DFT results

crystal & system & method & remark & a [angstrom] & unit-cell parameter c [angstrom] \\
\hline
layered hexagonal (held flat) Zn0.67Mg0.33O with Se on 8.33% of the anion sites & stress-free, one quasi-random Zn32Mg16O44Se4 cell & DFT (LDA) & not checked against measurements & 3.476 & 4.449 \\